Computed values

crystal, symmetry, system, theory, critical temperature for superconductivity at an electron doping concentration of 0.05 per atom [K], critical temperature for superconductivity in anisotropic theory under n-type doping of 0.05 electrons per atom [K], "λ_ep (electron-doped, 0.05 e⁻/atom)", logarithmic average phonon frequency ω_log at a doping of 0.05 electrons per atom [meV]
HfGeS3, Pnma, "carriers: electrons, per-atom: 0.05", DFT-PBEsol, 1.2, 1.7, 0.52, 9.3
ZnGaON, Pca21, "carriers: electrons, per-atom: 0.05", DFT-PBEsol, 0.0, 0.0, 0.18, 37.7
BiS2, C2/m, "carriers: electrons, per-atom: 0.05", DFT-PBEsol, 5.3, 5.6, 0.81, 10.3